Computed values

AlBAs2 (P-4m2); PET-OMAD-S (machine-learned potential); bulk modulus B0 91 GPa
Ba1 Hg1 O2 (R-3m); PET-OMAD-S (machine-learned potential); bulk modulus B0 50 GPa
TaCo2Al (P4/mmm); DFT (r2SCAN); bulk modulus B0 219 GPa
Ni1 Sc1 (Pm-3m), at 12 GPa; PET-OMAD-S (machine-learned potential); bulk modulus B0 158 GPa